DFT results

Q: What does r2SCAN+rVV10 give for the reaction NH2(surface) + 1/2 Cl2(g) → Cl(surface) + 1/2 N2(g) + H2(g) on GaN(0001) with a mixed termination of 75% Ga–NH2 and 25% Ga–NH3, after Cl replaces 8.6 × 10¹⁴ NH2 per cm² (cell area 1.05 nm²) (remark: not checked against measurements; the polar slab has an unscreened field)?
A: The mean ΔE_rxn from zero up to this coverage is -0.80 eV.

Q: What does RPBE//r2SCAN+rVV10 give for the reaction O(g) → O(surface) on diamond(100)-(2×1), with one H on each dimer atom, after adsorbing 7.9 O per nm² (cell area 1.01 nm²) (remark: r2SCAN+rVV10 missed its lab check on metals)?
A: The mean ΔE_rxn from zero up to this coverage is -4.31 eV.

Task: estimate the RPBE//r2SCAN+rVV10 result for the reaction N(g) → N(surface) on N adsorbed on clean Si(100)-p(2×2) with tilted dimers, 1.7 atoms/nm² (cell area 1.18 nm²) (remark: r2SCAN+rVV10 missed its lab check on metals; a rebuilt layer, which a real surface needn't reach).
Answer: mean ΔE_rxn from zero up to this coverage -5.75 eV

Q: What does HSE06//r2SCAN+rVV10 give for the reaction OH(surface) + HCl(g) → Cl(surface) + H2O(g) on hydroxyl-terminated monoclinic-phase ZrO2(001) carrying 7.5 bridging OH groups per nm², after 5.6 OH groups per nm² were each replaced by one Cl (cell area 1.07 nm²) (remark: not checked against measurements)?
A: The mean ΔE_rxn from zero up to this coverage is 0.08 eV and the mean reaction energy between 3.7 nm⁻² and this coverage is 0.31 eV.

Q: What does RPBE//r2SCAN+rVV10 give for the reaction O(g) → O(surface) on initially bare Au(111), after adsorbing 20.6 O per nm² (0.87 nm² cell) (remark: r2SCAN+rVV10 missed its lab check; a rebuilt layer, which a real surface needn't reach)?
A: The mean ΔE_rxn from zero up to this coverage is -2.65 eV.

Task: estimate the rev-vdW-DF2//r2SCAN+rVV10 result for the reaction O(surface) + 2 HBr(g) → 2 Br(surface) + H2O(g) on originally bare (1-102) face of alpha-Al2O3 with 0.8 oxygen atoms removed per square nanometer and 2 Br put in place of each (cell area 1.22 nm²) (remark: not checked against measurements).
Answer: mean ΔE_rxn from zero up to this coverage -1.00 eV

Q: What does RPBE//r2SCAN+rVV10 give for the reaction H(surface) + HBr(g) → Br(surface) + H2(g) on Ge(110), with one H on each top Ge atom, after replacing 6.6 H per nm² by Br (1.36 nm² cell) (remark: r2SCAN+rVV10 missed its lab check on metals)?
A: The mean ΔE_rxn from zero up to this coverage is -0.37 eV and the mean reaction energy between 4.4 nm⁻² and this coverage is -0.10 eV.

Q: What does HSE06//r2SCAN+rVV10 give for the reaction HCl(g) → HCl(surface, split or whole) on rearranged OH-terminated amorphous SiO2 after adsorption of 1.4 HCl/nm² (cell area 1.45 nm²) (remark: not checked against measurements; a rebuilt layer, which a real surface needn't reach; one patch of a glass that a learned potential made)?
A: The mean reaction energy between 0.7 nm⁻² and this coverage is -0.44 eV.

Task: estimate the r2SCAN+rVV10 result for the reaction HF(g) → F(surface) + 1/2 H2(g) on F/Ir(100) with 0.9 F atoms nm⁻² adsorbed on the originally clean surface (cell area 1.18 nm²) (remark: this method missed its lab check).
Answer: mean ΔE_rxn from zero up to this coverage -0.16 eV